r2SCAN meta-GGA run on N_i near the a-Al2O3/a-InGa3Zn2O8 interface, 0.7 Å into the amorphous InGa3Zn2O8 from interface 2, bonded to 1 In + 2 O at charge +3, bonded to 1 Ga + 1 O + 2 Zn at charge -1 (remark: one site in one model; shallow levels aren't counted; includes a wider rearrangement of the stack; a more oxidized form may be more stable) finished: stable charge with the Fermi level at the VBM of amorphous InGa3Zn2O8 = 3 e, stable charge with the Fermi level at the CBM of amorphous InGa3Zn2O8 = 0.00 e
r2SCAN meta-GGA run on O_i near the a-HfO2/a-InGa3Zn2O8 interface, 1.1 Å into the amorphous InGa3Zn2O8 from interface 1, bonded to 1 Hf + 1 O at charge +2, bonded to 1 Ga + 1 Hf + 1 In at charge -2 (remark: one site in one model; shallow levels aren't counted; includes a wider rearrangement of the stack) finished: stable charge with the Fermi level at the VBM of amorphous InGa3Zn2O8 = 1 e, stable charge with the Fermi level at the CBM of amorphous InGa3Zn2O8 = -2 e